{"formula": "EuGe2-type BaSi₂", "xc": "vdW-DF-cx", "net magnetization [Bohr magnetons per atom]": 0.00}
{"formula": "Ca₃Bi₄", "sg": "Fdd2", "xc": "DFT-r2SCAN", "net magnetization [Bohr magnetons per atom]": 0.00}
{"formula": "TiP-type ZrAs", "sg": "P6₃/mmc", "xc": "DFT-r2SCAN", "net magnetization [Bohr magnetons per atom]": 0.00}
{"formula": "HoCu2In", "sg": "Fm-3m", "xc": "r2SCAN+rVV10", "remark": "4f moments left out", "net magnetization [Bohr magnetons per atom]": 0.00}
{"formula": "NiTiF6", "sg": "R-3", "xc": "DFT-r2SCAN", "remark": "the magnetic order is undecided", "net magnetization [Bohr magnetons per atom]": 0.25}
{"formula": "ZrCuSiAs-type LaZnAsO", "sg": "P4/nmm", "xc": "DFT-HSE06", "net magnetization [Bohr magnetons per atom]": 0.00}
{"formula": "CaMg₂NiGe₃", "sg": "C2/m", "xc": "DFT-r2SCAN", "net magnetization [Bohr magnetons per atom]": 0.00}
{"formula": "ScHfTi₂Sb₂", "sg": "I4mm", "xc": "DFT-r2SCAN", "net magnetization [Bohr magnetons per atom]": 0.00}
{"formula": "CsCu4Se3", "sg": "P4/mmm", "xc": "DFT-PBEsol", "net magnetization [Bohr magnetons per atom]": 0.00}
{"formula": "ordered Hg₀.₂Cd₀.₈Te", "sg": "I4̄", "xc": "DFT-HSE06", "net magnetization [Bohr magnetons per atom]": 0.00}
{"formula": "Ni3Cu", "sg": "Pm-3m", "xc": "DFT-r2SCAN", "net magnetization [Bohr magnetons per atom]": 0.43}
{"formula": "RbNa₂TaO₄", "sg": "I4̄2m", "xc": "DFT-r2SCAN", "net magnetization [Bohr magnetons per atom]": 0.00}